DFT results

crystal  system  functional  remark  result
pair of neutral Na and Y atoms in vacuum  lowest electronic state found, unrestricted calculation  scalar-relativistic Hartree-Fock  unlike r2SCAN's  number of excess majority-spin electrons at a distance of 1.3 Å 2; number of excess majority-spin electrons at a distance of 1.5 Å 0.00; number of excess majority-spin electrons at a distance of 3 Å 2
pair of neutral Mg and Ti atoms in vacuum  lowest electronic state found, unrestricted calculation  scalar-relativistic r2SCAN  -  number of excess majority-spin electrons at a distance of 2.2 Å 4; number of excess majority-spin electrons at a distance of 2.4 Å 4; number of excess majority-spin electrons at a distance of 2.6 Å 4
an isolated pair of neutral Mn and Cd atoms  lowest electronic state found, spin-unrestricted  scalar-relativistic r2SCAN  spin-contaminated, so the true ground state's may differ  number of excess majority-spin electrons at a distance of 0.3 Å 1; number of excess majority-spin electrons at a distance of 1.4 Å 3; number of excess majority-spin electrons at a distance of 1.5 Å 5; number of excess majority-spin electrons at a distance of 1.6 Å 5; number of excess majority-spin electrons at a distance of 1.8 Å 5; number of excess majority-spin electrons at a distance of 2 Å 5
pair of neutral Se and Pb atoms in vacuum  lowest electronic state found, unrestricted calculation  scalar-relativistic r2SCAN  -  number of excess majority-spin electrons at a distance of 0.35 Å 0.00; number of excess majority-spin electrons at a distance of 0.4 Å 2; number of excess majority-spin electrons at a distance of 0.45 Å 2; number of excess majority-spin electrons at a distance of 0.6 Å 2; number of excess majority-spin electrons at a distance of 0.7 Å 0.00; number of excess majority-spin electrons at a distance of 0.8 Å 0.00
pair of neutral N and Ca atoms in vacuum  lowest electronic state found, unrestricted calculation  scalar-relativistic PBE0  unlike r2SCAN's  number of excess majority-spin electrons at a distance of 0.2 Å 1
an isolated pair of neutral C and Ca atoms  lowest electronic state found, spin-unrestricted  scalar-relativistic Hartree-Fock  unlike r2SCAN's  number of excess majority-spin electrons at a distance of 0.15 Å 2; number of excess majority-spin electrons at a distance of 1.6 Å 4; number of excess majority-spin electrons at a distance of 1.8 Å 4
pair of neutral Al and Hf atoms in vacuum  lowest electronic state found, unrestricted calculation  scalar-relativistic Hartree-Fock  unlike r2SCAN's  number of excess majority-spin electrons at a distance of 0.3 Å 3; number of excess majority-spin electrons at a distance of 0.8 Å 3; number of excess majority-spin electrons at a distance of 0.9 Å 5; number of excess majority-spin electrons at a distance of 1.2 Å 5; number of excess majority-spin electrons at a distance of 2 Å 5; number of excess majority-spin electrons at a distance of 2.2 Å 5
pair of neutral V and Tc atoms in vacuum  lowest electronic state found, unrestricted calculation  scalar-relativistic MP2  unlike r2SCAN's  number of excess majority-spin electrons at a distance of 0.45 Å 2; number of excess majority-spin electrons at a distance of 0.5 Å 2